When an Ar interstitial defect in ZB indium phosphide is calculated with r²SCAN+rVV10, the nearest-neighbor Ar-In distance (charge state 0) is 2.73 Å.